Computed values

NaCuHfN2 in P-4m2
functional: GGA-PBEsol
V/N: 15.2 Å3/atom

PtCu in No. 187
functional: GGA-PBE
V/N: 14.0 Å3/atom

MgCdPb$_{2}$O$_{4}$ in No. 99, P = 6 GPa
functional: DFT-LDA
remark: doubtful: the cell isn't fully relaxed
V/N: 14.5 Å3/atom

Si$_{2}$CGe in No. 31
functional: PET-MAD-S 1.6 (machine-learned potential)
V/N: 14.7 Å3/atom